DFT results

strained cells' levels (r²SCAN, without spin-orbit coupling) run on MgSiAsP (Cc, monoclinic), temperature: 600, bands: hse06, carriers: electrons, doping: 19 finished: electrons' deformation potential = 3.2 eV
r2SCAN run on BaSr2(PO4)2 (R-3m) finished: shear modulus = 44 GPa, Young's modulus = 115 GPa